We ran HSE06@PBE on zinc tin nitride [Pna2_1, orthorhombic] (on the lattice of ZnGeN2) and found that its calculated lowest direct bandgap is 1.942 eV.
We ran vdW-DF2 on scheelite-type strontium molybdate [I4_1/a, tetragonal] and found that its calculated lowest direct bandgap is 3.478 eV.
When bromine pentafluoride [Cmc2_1, orthorhombic] is calculated with rev-vdW-DF2, the calculated lowest direct bandgap is 3.214 eV.
We ran hybrid DFT (HSE06) on Cs2CaMn2Te4 [C2/m] and found that its calculated lowest direct bandgap is 2.933 eV and its maximum local spin moment is 4.436 μB.
When CdMg3S4 [Pmm2, orthorhombic] is calculated with hybrid DFT (HSE06), the calculated lowest direct bandgap is 3.659 eV and the median optical excitation energy is 8.070 eV.
We ran DD-RSH-CAM on Li2CdSTe [P3m1, trigonal] (+4.5% biaxial strain in the (0001) plane) and found that its calculated lowest direct bandgap is 2.697 eV.
We ran DD-r²SCANH on BaTl2Se2O8 [R-3m, rhombohedral] (+3.6% shear strain between [0001] and [11-20]) and found that its calculated lowest direct bandgap is 6.993 eV.
When PbCd2S3 [C2/c, monoclinic] (on the lattice of PbCd2Se3) is calculated with hybrid DFT (HSE06), the calculated lowest direct bandgap is 2.011 eV.
Experiment gives GeSe2 (P21/c) a band gap of 2.5 eV (crystalline). When germanium diselenide [P4_12_12, tetragonal] is calculated with hybrid DFT (HSE06), the calculated lowest direct bandgap is 2.443 eV.
We ran GW (G₀W₀@HSE06) on CdSnSi2O7 [C2] and found that its calculated lowest direct bandgap is 6.091 eV and its median optical excitation energy is 14.34 eV.
When Mg2PbZnS4 [P3m1, trigonal] is calculated with DFT (LDA), the calculated lowest direct bandgap is 1.526 eV.
When YInCO [R-3m, rhombohedral] is calculated with hybrid DFT (HSE06), the calculated lowest direct bandgap is 1.240 eV.